Computed values

Calculations on Rb2InH3 (space group P-3m1, trigonal) with HSEsol yield a formation energy of -0.2 eV per atom.